Calculated properties

compound; symmetry; functional; remark; enthalpy of mixing ΔH_mix from the F-43m end members HfZrIrCo and HfZrIrNi [meV per atom]
Hf4Zr4Ir4Co3Ni; #215; r2SCAN+rVV10; "not the ground state; doubtful: it includes the strain energy of another functional's geometry"; 2.748